formula & functional & result \\
\hline
GaAs0.75Sb0.25/Ge on GaAs(110) & HSE06+SOC & valence-band edge of GaAs$_{0.75}$Sb$_{0.25}$ above that of Ge -0.196 eV; computed band gap of GaAs$_{0.75}$Sb$_{0.25}$ 0.959 eV; computed band gap of Ge 0.711 eV \\
KTaO$_3$/Bi$_{0.5}$La$_{0.5}$AlO$_3$ heterojunction, pseudomorphic on NaTaO$_3$(001) & a dielectric-dependent hybrid+SOC & valence-band edge of KTaO3 above that of Bi0.5La0.5AlO3 -0.444 eV; computed band gap of KTaO$_3$ 3.87 eV; computed band gap of Bi0.5La0.5AlO3 4.57 eV \\